Relaxed structures from a DFT study of Be on Si's site at the C core of the 90° Shockley partial in SiC (F-43m)

They can include metastable forms and reference structures, such as a clean host or a free molecule. Learned potentials proposed many of the starting structures, and made any amorphous part.

The defect in the dipole's cell (BeC288Si287), relaxed in r2SCAN:
576
Lattice="15.0888 -15.1411 0.0158 16.9147 15.1411 -0.0209 0 0 12.3218" pbc="T T T"
C 8.445 -7.875 0.011
C 15.644 -5.363 0.006
C 20.928 -5.383 0.007
Si 22.7 -4.782 0.02
Si 6.6 -4.694 0.008
Si 17.431 -4.735 0.005
C 22.757 -2.905 0.019
C 27.839 -2.911 0.004
C 6.524 -2.803 0.004
C 12.196 -2.821 0.001
C 17.538 -2.846 0.005
Si 2.873 -2.196 0.009
Si 14.035 -2.196 0.006
C 2.615 -0.309 0.03
C 14.3 -0.312 0.01
Si 0.809 0.321 0.001
Si 16.102 0.323 0.001
Si 6.05 0.361 0.015
C 16.281 2.211 0.005
C 11.072 2.348 -0.006
Si 18.085 2.839 0.002
Si 12.824 2.902 0.003
C 18.156 4.73 0.006
C 23.553 4.695 0.014
C 12.866 4.768 0.008
Si 19.956 5.347 0.009
Si 25.356 5.337 -0.002
Si 14.629 5.38 0.006
C 9.339 7.244 -0.001
C 19.969 7.248 0.004
C 14.635 7.257 0.007
Si 11.101 7.859 0.021
Si 16.4 7.888 0.001
Si 21.758 7.886 0.005
C 11.076 9.723 0.048
C 16.361 9.775 -0.005
C 21.731 9.789 -0.006
Si 12.823 10.362 0.004
Si 18.126 10.408 -0.009
C 18.029 12.297 -0.017
Si 10.915 0.502 0.14
Si 23.571 2.763 0.062
Si 24.52 -2.27 0.155
C 25.064 -0.49 0.531
Si 8.814 0.506 1.166
C 26.576 -0.478 1.296
C 9.41 -2.73 1.448
Be 23.906 0.36 1.435
C 13.051 -12.934 1.539
Si 14.812 -12.296 1.545
C 14.738 -10.406 1.545
C 20.031 -10.368 1.53
Si 11.132 -9.799 1.545
Si 16.505 -9.773 1.545
C 11.133 -7.881 1.543
C 16.491 -7.885 1.545
C 21.775 -7.882 1.539
Si 12.93 -7.251 1.545
Si 18.26 -7.253 1.544
C 18.291 -5.371 1.545
C 7.55 -5.296 1.544
C 12.967 -5.349 1.547
Si 20.065 -4.755 1.544
Si 9.367 -4.66 1.506
Si 14.772 -4.729 1.547
C 20.151 -2.874 1.541
Si 21.929 -2.258 1.539
Si 26.954 -2.304 1.543
Si 16.699 -2.206 1.544
Si 11.339 -2.149 1.527
C 22.236 -0.41 1.508
C 16.953 -0.32 1.54
Si 18.785 0.305 1.512
Si 30.166 0.313 1.506
C 3.261 2.228 1.53
C 13.649 2.222 1.544
C 18.969 2.192 1.538
C 8.449 2.32 1.466
Si 26.251 2.731 1.529
Si 20.807 2.785 1.536
Si 4.982 2.903 1.515
Si 10.2 2.949 1.526
Si 15.427 2.851 1.545
C 15.496 4.738 1.545
C 20.855 4.695 1.55
C 26.254 4.679 1.529
C 10.219 4.798 1.54
Si 6.697 5.402 1.508
Si 11.988 5.386 1.547
Si 17.276 5.367 1.544
C 22.669 7.249 1.547
C 17.291 7.258 1.541
Si 13.745 7.878 1.548
Si 19.072 7.888 1.54
C 13.709 9.754 1.548
C 19.04 9.785 1.534
Si 15.459 10.398 1.535
Si 20.821 10.429 1.533
C 15.365 12.283 1.521
Si 17.105 12.931 1.52
C 16.883 14.822 1.515
Si 23.545 -7.291 1.55
Si 7.546 -7.231 1.555
C 23.539 -5.441 1.559
Si 25.282 -4.819 1.621
C 3.824 -2.814 1.552
C 14.881 -2.835 1.551
Si 5.609 -2.145 1.566
C 5.336 -0.257 1.611
C 11.759 -0.297 1.591
Si 3.48 0.342 1.561
Si 13.503 0.331 1.563
C 24.419 2.126 1.607
Si 22.665 5.321 1.564
C 11.986 7.25 1.558
C 25.248 -2.967 1.709
C 9.093 -0.276 2.893
Si 27.369 0.274 2.942
Si 8.601 -2.103 3.02
C 29.262 -0.332 3.006
Si 21.405 0.247 2.972
C 27.239 2.17 3.049
Si 7.578 2.947 3.014
C 7.58 4.802 3.042
C 15.714 -12.927 3.084
Si 17.464 -12.288 3.089
C 12.05 -10.42 3.083
C 17.395 -10.403 3.085
Si 13.833 -9.783 3.083
Si 19.149 -9.763 3.08
C 8.443 -7.885 3.092
C 13.823 -7.887 3.084
C 19.13 -7.89 3.083
Si 15.607 -7.257 3.084
Si 20.893 -7.278 3.081
Si 10.236 -7.231 3.079
C 15.645 -5.367 3.085
C 20.898 -5.419 3.087
C 10.257 -5.301 3.069
Si 22.663 -4.849 3.088
Si 12.08 -4.703 3.086
Si 17.43 -4.738 3.084
Si 6.652 -4.638 3.091
C 22.657 -3.02 3.086
C 27.835 -2.892 3.096
C 12.165 -2.804 3.097
C 17.536 -2.85 3.085
C 6.646 -2.669 3.089
Si 2.865 -2.199 3.085
Si 14.025 -2.19 3.093
Si 19.326 -2.232 3.075
C 2.623 -0.308 3.084
C 14.301 -0.306 3.115
C 19.594 -0.345 3.083
Si 0.821 0.322 3.065
Si 10.865 0.348 3.092
Si 16.11 0.324 3.092
C 21.679 2.122 3.117
C 11.015 2.239 3.061
C 16.288 2.211 3.082
C 5.823 2.351 3.067
Si 23.562 2.711 3.126
Si 18.09 2.838 3.078
Si 29.028 2.82 3.05
Si 12.79 2.857 3.078
C 12.846 4.739 3.085
C 18.161 4.732 3.081
C 23.552 4.663 3.123
Si 25.352 5.323 3.075
Si 9.342 5.402 3.074
Si 14.618 5.365 3.084
Si 19.961 5.351 3.083
C 14.627 7.247 3.085
C 9.336 7.256 3.083
C 19.979 7.259 3.079
Si 11.102 7.857 3.102
Si 16.396 7.883 3.08
Si 21.774 7.901 3.082
C 11.08 9.716 3.128
C 16.358 9.77 3.074
C 21.762 9.827 3.073
Si 12.82 10.369 3.091
Si 18.123 10.405 3.071
C 18.024 12.295 3.06
Si 14.456 12.923 3.051
Si 24.321 -2.326 3.236
Si 6.014 0.5 3.213
C 23.692 -0.645 4.184
Si 8.107 0.511 4.25
C 26.706 -0.375 4.545
C 8.439 2.321 4.549
C 13.036 -12.938 4.614
Si 14.807 -12.301 4.622
C 14.734 -10.41 4.625
C 20.029 -10.365 4.63
Si 11.149 -9.784 4.623
Si 16.502 -9.777 4.625
C 11.138 -7.874 4.62
C 16.486 -7.89 4.625
C 21.776 -7.881 4.622
Si 18.255 -7.261 4.624
Si 23.543 -7.283 4.638
Si 7.544 -7.235 4.632
Si 12.934 -7.249 4.623
C 12.971 -5.352 4.621
C 18.28 -5.381 4.627
C 23.534 -5.426 4.646
C 7.549 -5.302 4.63
Si 20.051 -4.784 4.627
Si 9.364 -4.663 4.621
Si 14.774 -4.73 4.625
C 20.113 -2.906 4.631
C 3.806 -2.833 4.62
C 14.886 -2.841 4.626
C 9.402 -2.734 4.618
Si 21.873 -2.4 4.617
Si 26.949 -2.261 4.625
Si 16.698 -2.205 4.624
Si 5.574 -2.146 4.625
C 22.322 -0.534 4.551
C 16.947 -0.32 4.625
Si 3.419 0.334 4.642
Si 13.438 0.341 4.65
Si 18.752 0.314 4.613
Si 30.149 0.311 4.558
C 3.254 2.228 4.619
C 13.637 2.223 4.623
C 18.953 2.201 4.622
Si 15.424 2.848 4.62
Si 20.779 2.81 4.624
Si 26.345 2.803 4.616
Si 4.978 2.908 4.618
Si 10.194 2.903 4.599
C 15.493 4.735 4.623
C 20.844 4.71 4.627
C 26.276 4.706 4.616
C 10.215 4.77 4.609
Si 22.654 5.33 4.637
Si 6.698 5.399 4.594
Si 11.982 5.375 4.626
Si 17.276 5.364 4.621
C 11.983 7.243 4.637
C 17.289 7.254 4.619
C 22.665 7.253 4.626
Si 13.746 7.871 4.625
Si 19.071 7.883 4.618
C 13.712 9.746 4.623
C 19.036 9.778 4.61
Si 15.46 10.397 4.612
Si 20.815 10.42 4.61
C 15.365 12.287 4.596
Si 17.107 12.931 4.596
C 16.886 14.824 4.578
Si 25.283 -4.813 4.678
C 25.251 -2.938 4.735
Si 11.295 -2.153 4.651
C 5.163 -0.283 4.679
C 11.577 -0.268 4.696
C 24.551 2.118 4.722
Si 25.015 0.286 5.07
C 7.826 -0.283 5.96
C 10.271 -5.328 6.149
Si 8.319 -2.137 6.092
C 19.617 -0.339 6.128
C 29.363 -0.34 6.116
Si 21.46 0.273 6.123
Si 27.576 0.261 6.08
C 5.874 2.256 6.143
Si 29.044 2.829 6.146
Si 7.588 2.933 6.102
C 7.579 4.79 6.128
Si 9.344 5.388 6.148
Si 18.127 10.408 6.15
C 18.029 12.297 6.141
Si 14.468 12.907 6.136
C 15.709 -12.927 6.164
Si 17.458 -12.287 6.169
C 12.053 -10.415 6.166
C 17.394 -10.399 6.166
Si 13.836 -9.779 6.167
Si 19.147 -9.746 6.162
C 8.442 -7.883 6.173
C 13.822 -7.884 6.165
C 19.135 -7.872 6.164
Si 15.606 -7.256 6.166
Si 20.903 -7.261 6.164
Si 10.24 -7.241 6.161
C 15.642 -5.364 6.168
C 20.922 -5.387 6.172
Si 22.694 -4.796 6.193
Si 6.6 -4.695 6.168
Si 12.089 -4.715 6.161
Si 17.427 -4.737 6.168
C 22.74 -2.907 6.198
C 27.837 -2.913 6.16
C 6.524 -2.804 6.164
C 12.195 -2.823 6.162
C 17.532 -2.846 6.168
Si 2.873 -2.197 6.168
Si 14.033 -2.197 6.165
Si 19.325 -2.224 6.17
C 2.616 -0.309 6.188
C 14.296 -0.313 6.167
Si 0.811 0.321 6.158
Si 16.096 0.323 6.157
Si 6.05 0.36 6.176
C 16.28 2.211 6.163
C 21.679 2.157 6.152
C 27.264 2.155 6.156
C 11.072 2.348 6.154
Si 18.081 2.842 6.161
Si 23.535 2.752 6.221
Si 12.824 2.901 6.162
C 18.155 4.732 6.163
C 23.549 4.675 6.183
C 12.867 4.768 6.167
Si 25.352 5.328 6.16
Si 14.63 5.379 6.165
Si 19.953 5.351 6.165
C 9.338 7.244 6.158
C 19.968 7.25 6.161
C 14.635 7.257 6.165
Si 11.099 7.859 6.177
Si 16.4 7.888 6.159
Si 21.757 7.885 6.162
C 11.073 9.729 6.201
C 16.361 9.774 6.153
C 21.731 9.788 6.153
Si 12.824 10.359 6.161
Si 24.517 -2.312 6.348
Si 10.916 0.502 6.3
C 25.092 -0.487 6.836
Si 8.814 0.505 7.327
C 26.612 -0.495 7.488
C 9.41 -2.731 7.608
C 8.449 2.319 7.627
C 13.055 -12.935 7.698
Si 14.816 -12.296 7.705
C 14.739 -10.406 7.706
C 20.031 -10.369 7.691
Si 11.132 -9.803 7.708
Si 16.506 -9.773 7.706
C 11.13 -7.885 7.704
C 16.49 -7.885 7.706
C 21.775 -7.884 7.7
Si 12.929 -7.253 7.707
Si 18.26 -7.254 7.706
Si 23.545 -7.296 7.714
Si 7.545 -7.23 7.716
C 12.965 -5.352 7.708
C 18.289 -5.371 7.707
C 23.541 -5.448 7.724
C 7.55 -5.296 7.705
Si 20.062 -4.758 7.712
Si 9.367 -4.66 7.667
Si 14.769 -4.73 7.709
C 20.143 -2.873 7.709
C 3.824 -2.814 7.712
C 14.876 -2.836 7.712
Si 21.915 -2.278 7.73
Si 26.971 -2.333 7.719
Si 16.691 -2.205 7.708
Si 5.609 -2.145 7.726
Si 11.338 -2.15 7.688
C 22.17 -0.388 7.677
C 16.931 -0.318 7.697
Si 3.48 0.342 7.721
Si 13.502 0.33 7.723
Si 18.748 0.312 7.681
Si 30.181 0.312 7.663
C 3.261 2.228 7.691
C 13.649 2.222 7.704
C 18.958 2.199 7.698
Si 26.272 2.73 7.708
Si 20.791 2.81 7.711
Si 4.982 2.902 7.676
Si 10.2 2.948 7.686
Si 15.426 2.851 7.706
C 15.496 4.738 7.705
C 20.847 4.711 7.707
C 26.245 4.668 7.694
C 10.219 4.797 7.7
Si 22.656 5.328 7.725
Si 6.696 5.399 7.669
Si 11.988 5.384 7.705
Si 17.276 5.368 7.704
C 11.986 7.249 7.714
C 17.29 7.258 7.702
C 22.668 7.252 7.705
Si 13.746 7.875 7.706
Si 19.072 7.889 7.7
C 13.711 9.751 7.705
C 19.04 9.785 7.694
Si 15.461 10.395 7.694
Si 20.82 10.43 7.692
C 15.369 12.28 7.678
Si 17.109 12.929 7.679
C 16.891 14.82 7.671
Si 25.29 -4.837 7.788
C 5.336 -0.257 7.772
C 11.758 -0.298 7.751
C 24.38 2.113 7.811
C 25.264 -2.995 7.878
Si 23.917 0.241 8.063
C 9.094 -0.276 9.054
Si 27.43 0.27 9.116
C 15.716 -12.927 9.244
Si 17.465 -12.287 9.25
C 12.054 -10.419 9.244
C 17.395 -10.403 9.246
Si 13.836 -9.781 9.245
Si 19.149 -9.762 9.241
C 13.824 -7.886 9.245
C 19.131 -7.89 9.244
Si 15.607 -7.256 9.246
Si 20.894 -7.276 9.243
Si 10.237 -7.229 9.242
C 15.644 -5.366 9.246
C 20.902 -5.419 9.248
C 10.257 -5.3 9.23
Si 12.08 -4.702 9.247
Si 17.429 -4.736 9.247
C 17.532 -2.848 9.246
C 6.646 -2.668 9.25
Si 2.866 -2.199 9.246
Si 19.322 -2.225 9.248
Si 8.601 -2.103 9.181
C 2.624 -0.308 9.244
C 19.547 -0.336 9.23
C 29.295 -0.335 9.162
Si 0.824 0.322 9.226
Si 21.342 0.269 9.209
C 11.016 2.239 9.222
C 16.286 2.212 9.245
C 27.252 2.167 9.213
C 5.823 2.351 9.228
Si 18.087 2.841 9.244
Si 29.037 2.822 9.214
Si 7.578 2.946 9.175
Si 12.79 2.857 9.239
C 12.846 4.739 9.246
C 18.16 4.735 9.243
C 7.58 4.801 9.204
Si 25.354 5.332 9.243
Si 9.342 5.399 9.236
Si 14.619 5.364 9.245
Si 19.958 5.358 9.248
C 14.627 7.246 9.246
C 9.338 7.251 9.244
C 19.977 7.264 9.241
Si 16.396 7.882 9.242
Si 21.772 7.906 9.242
C 16.358 9.77 9.235
C 21.762 9.83 9.232
Si 18.123 10.405 9.232
C 18.024 12.294 9.221
Si 14.468 12.917 9.212
C 8.443 -7.88 9.253
Si 22.668 -4.847 9.258
Si 6.652 -4.636 9.251
C 22.675 -3.022 9.255
C 27.852 -2.907 9.261
C 12.164 -2.803 9.258
Si 14.022 -2.19 9.255
C 14.296 -0.306 9.278
Si 10.866 0.348 9.254
Si 16.103 0.325 9.257
C 21.661 2.157 9.265
Si 23.54 2.766 9.346
C 23.547 4.688 9.284
Si 11.106 7.849 9.263
C 11.09 9.699 9.289
Si 12.827 10.358 9.254
Si 24.357 -2.347 9.432
Si 6.014 0.5 9.374
C 23.847 -0.511 9.893
Si 8.107 0.51 10.411
C 22.312 -0.504 10.583
C 26.76 -0.377 10.68
Si 30.158 0.311 10.726
C 8.439 2.321 10.71
C 16.893 14.824 10.74
C 13.042 -12.937 10.775
Si 14.81 -12.3 10.783
C 14.736 -10.409 10.786
C 20.029 -10.365 10.791
Si 11.152 -9.778 10.786
Si 16.504 -9.775 10.786
C 11.142 -7.869 10.78
C 16.489 -7.888 10.786
C 21.777 -7.882 10.783
Si 18.258 -7.256 10.784
Si 23.546 -7.284 10.799
Si 7.544 -7.229 10.794
Si 12.936 -7.247 10.784
C 18.286 -5.377 10.787
C 23.544 -5.431 10.806
C 7.549 -5.298 10.79
C 12.972 -5.35 10.782
Si 20.059 -4.768 10.787
Si 25.299 -4.82 10.842
Si 9.364 -4.661 10.782
Si 14.774 -4.729 10.786
C 20.135 -2.895 10.786
C 3.806 -2.833 10.781
C 14.885 -2.839 10.788
C 9.403 -2.732 10.78
Si 21.907 -2.33 10.779
Si 26.957 -2.267 10.786
Si 11.295 -2.152 10.813
Si 16.697 -2.204 10.788
Si 5.574 -2.146 10.787
C 5.163 -0.283 10.841
C 16.943 -0.319 10.79
Si 3.418 0.334 10.805
Si 13.439 0.342 10.814
Si 18.748 0.314 10.779
C 3.254 2.228 10.78
C 13.637 2.224 10.786
C 18.953 2.203 10.786
Si 15.424 2.848 10.784
Si 20.784 2.814 10.794
Si 26.343 2.81 10.786
Si 4.978 2.908 10.779
Si 10.194 2.902 10.76
C 15.493 4.736 10.786
C 20.843 4.717 10.791
C 26.284 4.717 10.775
C 10.215 4.768 10.771
Si 22.65 5.346 10.806
Si 6.698 5.399 10.755
Si 11.983 5.373 10.789
Si 17.276 5.364 10.784
C 11.985 7.239 10.801
C 17.289 7.255 10.782
C 22.664 7.264 10.786
Si 13.746 7.869 10.789
Si 19.071 7.884 10.782
C 13.714 9.743 10.789
C 19.036 9.778 10.773
Si 15.461 10.397 10.775
Si 20.815 10.42 10.772
C 15.368 12.286 10.76
Si 17.109 12.931 10.76
C 25.277 -2.976 10.895
C 11.578 -0.267 10.858
C 24.566 2.148 10.878
Si 25.015 0.256 11.099
C 7.826 -0.283 12.122
Si 21.545 0.245 12.248
Si 27.564 0.267 12.231
C 15.709 -12.927 12.327
Si 17.458 -12.286 12.33
C 12.057 -10.411 12.326
C 17.395 -10.398 12.327
Si 13.837 -9.777 12.327
Si 19.147 -9.744 12.323
C 13.824 -7.881 12.326
C 19.137 -7.871 12.325
Si 15.608 -7.254 12.327
Si 20.906 -7.255 12.323
Si 10.243 -7.237 12.322
C 10.273 -5.324 12.31
Si 12.091 -4.713 12.323
Si 19.338 -2.224 12.319
Si 8.319 -2.137 12.253
C 19.645 -0.343 12.276
C 29.363 -0.336 12.278
C 21.703 2.15 12.306
C 27.274 2.164 12.311
C 5.874 2.256 12.304
Si 29.043 2.831 12.306
Si 7.588 2.934 12.263
C 7.579 4.79 12.289
Si 9.344 5.388 12.31
Si 14.466 12.912 12.3
